First-principles data

BiRh2Sb (space group P2_1/m, No. 11) by r2SCAN+D4 => bulk modulus 136 GPa
B3F3S3 (space group P6_3/m, No. 176) by optB86b-vdW => magnetization M 0.00 μ_B/atom